Calculated properties

Within r²SCAN molecular dynamics, the recoil ejection of F from the surface of fluorinated MgO(111), with 13.1 bridging F per nm² (outermost F atom with 3 F-Mg bonds to the surface, 9.176 eV recoil along the outward surface normal, 0.91 nm² cell, 0 K, single trajectory) (remark: the fragment may still share charge with the slab where its flight was stopped) is found to have an atomic-sphere magnetic moment of the F at t = 5.68 fs of 0.00 μB, an atomic-sphere magnetic moment of the F at t = 11.91 fs of 0.00 μB, an atomic-sphere magnetic moment of the F at t = 17.83 fs of 0.00 μB, an atomic-sphere magnetic moment of the F at t = 26.1 fs of 0.00 μB, an atomic-sphere magnetic moment of the F at t = 35.95 fs of 0.00 μB and an atomic-sphere magnetic moment of the F at t = 45.47 fs of 0.32 μB.
Within r²SCAN molecular dynamics, the recoil ejection of F from the surface of Si0.5Ge0.5(100)-(2×1), with one H on each dimer atom, then modified (H replaced by F: 3.3 per nm²) (1.22 nm² slab at 0 K, outermost F with 1 bond to substrate Si, launched at 6.813 eV along the outward normal, single run) is found to have an atomic-sphere magnetic moment of the F at t = 6.77 fs of 0.00 μB, an atomic-sphere magnetic moment of the F at t = 14.89 fs of 0.00 μB, an atomic-sphere magnetic moment of the F at t = 23.89 fs of 0.00 μB, an atomic-sphere magnetic moment of the F at t = 35.89 fs of 0.44 μB, an atomic-sphere magnetic moment of the F at t = 50.89 fs of 0.51 μB and an atomic-sphere magnetic moment of the F at t = 67.39 fs of 0.54 μB.